Simulation summary

- the reaction PF2O* → PF2* + O* on Rh(100): optB88-vdW//rev-vdW-DF2 (remark: the same calculation in rev-vdW-DF2 missed its lab check) E$_{TS}$ − E$_{IS}$, with the adsorbed reactant as initial state 1.25 eV
- dissociation of adsorbed CH$_{3}$CH(CH$_{3}$)OH into adsorbed CH$_{3}$C(CH$_{3}$)OH and H on CO-precovered Mo(110) (10.7 CO per nm²), slab cell with a surface area of 1.12 nm²: optB88-vdW//rev-vdW-DF2 (remark: the same calculation in rev-vdW-DF2 missed its lab check on clean surfaces' barriers; the barrier may be too high, as the path starts above the reactants' lowest state; the layer rearranges into a higher form than its reference, and a lower one may exist; the barrier may be too low, as DFT didn't follow the whole path) E$_{TS}$ − E$_{IS}$, with the adsorbed reactant as initial state 1.58 eV, E$_{a}$,app (from the gas-phase reactant) 1.22 eV
- reaction Ru(cymene)(tmm)* → Ru(tmm)* + cymene* on Ru(0001) precovered with 1.9 tmm per nm², 1.59 nm² cell, cymene: p-cymene, tmm: trimethylenemethane: optB88-vdW//rev-vdW-DF2 (remark: the same calculation in rev-vdW-DF2 missed its lab check on clean surfaces' barriers; DFT didn't follow the whole path) E$_{TS}$ − E$_{IS}$, with the adsorbed reactant as initial state 1.34 eV, E$_{a}$,app (from the gas-phase reactant) 0.05 eV